Computed values

When Ta(NMe2)5 adsorbed on amorphous HfO2 with 6.7 OH per nm² (coverage 0.84 per nm², intact) is calculated with r2SCAN+rVV10 (remark: one small patch, and a learned potential made the glass; a bond of the surface opens), the minimum N-Hf distance between adsorbate N and surface Hf is 2.41 Å, the minimum Ta-O distance between adsorbate Ta and surface O is 2.05 Å, the shortest H-bond distance r(H···N), surface O-H donor is 1.78 Å, the largest Ta-N bond length change, adsorbed minus free molecule is 0.353 Å, the largest C-N bond length change, adsorbed minus free molecule is 0.026 Å and the largest C-H bond length change, adsorbed minus free molecule is -0.011 Å.